Computed values

MoW₃S₈ [#187] / GFN1-xTB (tight binding) (remark: doubtful: it relaxed to a cell whose proportions differ from the given one's by over 8%) / mean atomic volume 17.1 Å3/atom